Simulation summary

Q: What does r2SCAN meta-GGA give for an O atom (bonded to 2 In and 1 Ga at 1.85 to 2.10 Å) in low-density a-InGaZnO4 model with ρ = 5.24 g·cm⁻³ (pristine structure from quench run 8) (remark: such values missed their lab check; a learned potential made the glass)?
A: The quadrupole coupling C_Q of ¹⁷O is 5.05 MHz and the field-gradient asymmetry η is 0.44.